Calculated properties

formula; space group; system; theory; remark; result; lab value
monoclinic Ga2Al2N3As; Pm; -; r²SCAN; -; average distance between Ga and its 2 nearest neighbours 1.960 angstrom; -
tetragonal Tl2TeCl2Br4; I4/m; -; HSE06; -; "theoretical direct band gap 3.170 eV; harmonic average of the effective mass of holes over crystal directions 2.162 m_e"; -
trigonal Ti4V2CN5; P3m1; -; PET-OMAD-S (machine-learned potential); -; average volume per atom 9.0 Å³/atom; -
trigonal HfNbZnC; P-3m1; -; HISS; -; theoretical band gap 0.00 eV; -
trigonal SnCd5Se5Te; P3m1; fixed SnGe5Se5Te cell; HSE06; -; theoretical band gap 0.00 eV; -
cubic RuPt7; Fm-3m; -; TM; -; average volume per atom 14.9 Å³/atom; -
hexagonal Ti6ZnSb2; P-62m; -; HISS+SOC; -; density of states N(E) averaged over approximately E_F ± 0.2 eV 0.540 states/eV per atom; -
tetragonal Fe4Al3Si; P4/mmm; -; r²SCAN; doubtful: it relaxed to a cell whose proportions differ from the given one's by over 8%; "elastic tensor component C13 106.9 GPa; elastic tensor component C33 219.1 GPa; elastic tensor component C44 136.1 GPa; maximum local spin moment 2.453 μ_B; isotropic Poisson ratio (VRH) 0.244; longitudinal wave speed c_L in a polycrystal 7.106 km s⁻¹"; -
rhombohedral MgZn4S3Te2; R3m; -; PBEsol; -; frequency of the lowest Γ-point optical mode (negative values denote imaginary frequencies) 23.45 cm⁻¹; -
orthorhombic ZnAlInO4; Imma; -; r2SCAN+D4; -; "max. Γ phonon freq. (computed cell) 676.1 cm⁻¹; mixing energy relative to ZnAl2O4 and ZnIn2O4 in the Fd-3m structure 72.04 meV per atom"; -
trigonal Ti3C2N; P-3m1; uniaxially strained by +0.8% along [1-100]; PBEsol; without LO-TO splitting; highest phonon wavenumber at q = 0 (without LO–TO splitting) 693 cm⁻¹; -
Ta2Si; P-3m1; -3% biaxial strain in the (10-10) plane, other dimensions held; r²SCAN; -; "average nearest-neighbor distance 2.479 angstrom; minimum first-shell coordination distance d_min of Ta 2.479 angstrom; largest Ta–ligand distance in the first coordination shell 2.840 angstrom"; -
rhombohedral Y2Ru3Cu; R-3m; -; r²SCAN; -; average volume per atom 17.3 Å³/atom; -
1T-SnS2; -; uniaxially strained by +2.4% along [11-20]; HSE06+D3(BJ); -; average volume per atom 21.9 Å³/atom; -
delta-WN; -; -; revTPSS; -; density of states N(E) averaged over approximately E_F ± 0.4 eV 0.541 states/eV per atom; -
Nb2GaC MAX phase; -; -; MS0; doubtful: it includes the strain energy of another functional's geometry; formation energy per atom -0.55 eV/atom; -
orthorhombic MgZn2Te3; C2221; -; r²SCAN; -; "crystallographic density D_x 4.918 g/cc; average nearest-neighbor distance 2.676 angstrom; lattice parameter a 6.250 angstrom; lattice constant b 18.66 angstrom; length of lattice vector c 6.229 angstrom; average distance from the Mg site to its 4 nearest neighbors 2.780 angstrom"; -
orthorhombic In3GaAs3Sb; Pmm2; -; SCAN0; -; average volume per atom 27.6 Å³/atom; -
monoclinic AlB3P4; Cm; -; r²SCAN; -; "longitudinal wave speed c_L in a polycrystal 10.07 km s⁻¹; polycrystalline shear wave velocity 6.284 km s⁻¹; Θ_D (elastic) 859.7 K"; -
rhombohedral Ba4N2HI; R-3m; -; HSE06; -; electron effective mass 0.74 m_e; -
Rh2Cd3In; Fmmm; -; PBEsol; -; bulk modulus B_0 107 GPa; -
hexagonal Sc3AlN; P63/mmc; -; PBEsol; -; frequency of the lowest Γ-point optical mode (negative values denote imaginary frequencies) 124.0 cm⁻¹; -
tetragonal Sc2RhNi; P4/mmm; -; PET-OMat-S (machine-learned potential); -; average volume per atom 16.4 Å³/atom; -
SnO; Pca21; at 2 GPa; HISS; -; theoretical band gap 2.41 eV; SnO (P4/nmm) at ambient pressure: band gap 0.7 eV (indirect, optical absorption)